r2SCAN+rVV10 run on Pt₂IrTeSe₅ in Cm finished: MFP below which phonons contribute 50% of κ_lat at 300 K (r²SCAN, BTE) = 70.2 nm, proportion of heat-carrying phonon scattering due to four-phonon interactions in an r2SCAN BTE calculation at 300 K = 3.9 %
r²SCAN run on Pd₃Pt₅Se₈ in Pmmm finished: MFP below which phonons contribute 50% of κ_lat at 300 K (r²SCAN, BTE) = 92.5 nm, proportion of heat-carrying phonon scattering due to four-phonon interactions in an r2SCAN BTE calculation at 300 K = 8.9 %, κL/κL,bulk for a grain size of 50 nm (r2SCAN, 300 K) = 39 %